Task: estimate the DFT-PBEsol result for a neutral P vacancy in Ti6BP2 (P-62m) (27-atom cell, from the pure elements).
Answer: energy of formation 5.09 eV

Q: What does DFT-r2SCAN give for the neutral point defect V_{Hg} in Hg2SSe (I-42d, no. 122) (pure-element reservoirs, 32-atom supercell)?
A: The energy of formation is 2.29 eV.

Task: estimate the SOGGA result for the neutral point defect Vac_{O} (next to 2 Hf) in Ba3Hf2VO9 (P-3m1, no. 164) (pure-element reservoirs, 30-atom supercell) (remark: doubtful: it includes the strain energy of another functional's geometry).
Answer: energy of formation 5.89 eV

Q: What does SevenNet-l3i5 (machine-learned potential) give for the neutral point defect V_{O} in TlIO4 (I41/a, no. 88) (pure-element reservoirs, 24-atom supercell)?
A: The energy of formation is -0.42 eV.

Q: What does MS2 give for the neutral point defect V_{Ba} (8-fold site) in Ba2AlTe4 (P21/m, no. 11) (pure-element reservoirs, 28-atom supercell) (remark: doubtful: it includes the strain energy of another functional's geometry)?
A: The energy of formation is 5.65 eV.

Task: estimate the MACE-MPA-0+D3(BJ) (machine-learned potential) result for a neutral O vacancy (site 4 of 8) in Mg3Sn5O8 (Pm) (32-atom cell, from the pure elements).
Answer: energy of formation 4.25 eV

Task: estimate the DFT-PBEsol result for a neutral Pt vacancy in BaPt4In (F-43m) (24-atom cell, from the pure elements).
Answer: energy of formation 1.60 eV

Q: What does BLYP give for the neutral point defect V_{Au} in Ni2AuInSb (P3m1, no. 156) (pure-element reservoirs, 45-atom supercell) (remark: doubtful: it includes the strain energy of another functional's geometry)?
A: The energy of formation is -0.36 eV.

Task: estimate the MACE-MPA-0 (machine-learned potential) result for a neutral Rb vacancy (7-fold site) in Rb2FeI4 (P21) (28-atom cell, from the pure elements).
Answer: energy of formation 2.13 eV

Q: What does MACE-MPA-0 (machine-learned potential) give for the neutral point defect V_{As} (site 2 of 3) in InGa7P2As6 (Cmm2, no. 35) (pure-element reservoirs, 32-atom supercell)?
A: The energy of formation is 2.14 eV.

Q: What does PET-OMat-S (machine-learned potential) give for the neutral point defect Cr_{Al} in ZnCrAlS4 (Imma, no. 74) (pure-element reservoirs, 28-atom supercell)?
A: The energy of formation is 0.88 eV.

Task: estimate the DFT-r2SCAN result for the neutral point defect V_{Sc} in ScAl2Si (I-4m2, no. 119) (pure-element reservoirs, 36-atom supercell) (remark: doubtful).
Answer: energy of formation 2.19 eV